DFT results

AcAl₂LaO₆ (space group Fm3̄m) was studied in DD-r²SCANH with spin-orbit coupling, where its calculated VBM–CBM gap equals 6.03 eV.